DFT results

Calculations on tetragonal RuNi<sub>4</sub> in I4/m, #87 with LDA yield a density of states within about 0.2 eV of the Fermi level of 1.541 states/eV per atom.
Calculations on a (0001)-oriented slab of Nb<sub>4</sub>W<sub>3</sub> (about 13 Å thick ({111} on the underlying cubic axes), with Cr for the outermost W) with r²SCAN (remark: doubtful) yield a density of states within about 0.2 eV of the Fermi level of 0.881 states/eV per atom.
Calculations on a (100)-oriented slab of La<sub>2</sub>AgSn<sub>2</sub> (about 8 Å thick (on the ordered crystal's own axes), with Y for the outermost La) with v2-sregTM yield a density of states within about 0.2 eV of the Fermi level of 0.675 states/eV per atom.
Calculations on the (11-20) surface of Hf3C2 in R-3m (9.8 Å film) with PBEsol yield a density of states within about 0.2 eV of the Fermi level of 0.648 states/eV per atom.
With r²SCAN, we obtain for a (010)-oriented slab of Sc<sub>2</sub>Ni<sub>2</sub>Zn (about 8 Å thick (on the ordered crystal's own axes)) a density of states within about 0.2 eV of the Fermi level of 0.889 states/eV per atom.
Calculations on tetragonal YSc<sub>2</sub>Ni<sub>3</sub> in P4/mmm, #123 with HSE06 yield a density of states within about 0.2 eV of the Fermi level of 0.541 states/eV per atom.
With LDA, we obtain for La2AgSi in P21/m a density of states within about 0.2 eV of the Fermi level of 1.074 states/eV per atom.
With r2SCAN+SOC, we obtain for a monoclinic MgAgF<sub>4</sub>(001) slab in P2<sub>1</sub>/c, #14 (5.4 Å film) a density of states within about 0.2 eV of the Fermi level of 0.796 states/eV per atom.